| Crystal | Symmetry | Case | Theory | Result |
|---|---|---|---|---|
| C18H10F3NO6S4 | No. 2 | at p = 1 GPa | PET-OMat-S+D3(BJ) (machine-learned potential) | wavenumber of the lowest-lying optical phonon at the Brillouin zone centre (negative if imaginary) 28.79 cm-1 |
| MgCdY6Si4 | P4/mmm | - | MACE-MPA-0 (machine-learned potential) | wavenumber of the lowest-lying optical phonon at the Brillouin zone centre (negative if imaginary) -33.29 cm-1 |
| SnCrCs4Br12 | No. 166 | - | MACE-MPA-0 (machine-learned potential) | wavenumber of the lowest-lying optical phonon at the Brillouin zone centre (negative if imaginary) 20.81 cm-1 |
| Sc3Au3S3Te2Se | No. 8 | - | PET-OMAD-S (machine-learned potential) | wavenumber of the lowest-lying optical phonon at the Brillouin zone centre (negative if imaginary) 45.85 cm-1 |
| MnCo3Pt2Ni2 | P-4m2 | - | DFT (r2SCAN) | wavenumber of the lowest-lying optical phonon at the Brillouin zone centre (negative if imaginary) 96.12 cm-1 |
| Ta5W3N6 | C2/m | - | DFT-PBEsol | wavenumber of the lowest-lying optical phonon at the Brillouin zone centre (negative if imaginary) -91.35 cm-1 |
| Sn2CdHg2S5 | No. 160 | - | SevenNet-0 (machine-learned potential) | wavenumber of the lowest-lying optical phonon at the Brillouin zone centre (negative if imaginary) -54.76 cm-1 |
| Ir3Co5 | Pmm2 | - | MACE-MPA-0 (machine-learned potential) | wavenumber of the lowest-lying optical phonon at the Brillouin zone centre (negative if imaginary) 79.42 cm-1 |
| Pd5Ni5V2 | No. 47 | - | PET-OMat-S (machine-learned potential) | wavenumber of the lowest-lying optical phonon at the Brillouin zone centre (negative if imaginary) 76.75 cm-1 |
| GaAlCu2O4 | No. 166 | - | GAM | wavenumber of the lowest-lying optical phonon at the Brillouin zone centre (negative if imaginary) 79.23 cm-1; mean electronic dielectric constant ε∞ 5.009; directionally averaged long-wavelength refractive index 2.238; Δn (ne − no) -0.145 |
| CS2 | P42/mnm | +2.25% biaxial strain in the (001) plane, other dimensions held | vdW-DF | wavenumber of the lowest-lying optical phonon at the Brillouin zone centre (negative if imaginary) 57.37 cm-1 |
| Al3P2As | No. 156 | at p = 2 GPa | DFT-PBEsol | wavenumber of the lowest-lying optical phonon at the Brillouin zone centre (negative if imaginary) 71.69 cm-1; mean electronic dielectric constant ε∞ 8.647; directionally averaged long-wavelength refractive index 2.941; Δn (ne − no) -0.001 |